We ran DFT-r2SCAN on Al2SiSe (I-42d) (at 300 K) and found that its median MFP of heat-carrying phonons is 120 nm, its median heat-carrier speed is 2.9 km s⁻¹ and its median lifetime of heat-carrying phonons is 34 ps.
When NiScF₆ (R3̄, No. 148) (absolute temperature 300 K) is calculated with r2SCAN+U, the median MFP of heat-carrying phonons is 12 nm, the median heat-carrier speed is 3.1 km s⁻¹ and the median lifetime of heat-carrying phonons is 3.9 ps.